DFT results

* hexagonal Dy3CuGeSe7 (P6_3), Mg replacing Dy (Mg_{Dy}), in the growth limit that most favours this defect: r2SCAN with HSE06 band edges (remark: further charges may be stable) defect formation energy with EF halfway between the VBM and CBM 0.74 eV
* triclinic Ca2(Se2O5)(SeO3) (P-1), (001) surface, terminated by O over SeO, from the bulk band edges: r2SCAN meta-GGA valence band maximum below the vacuum level 6.6 eV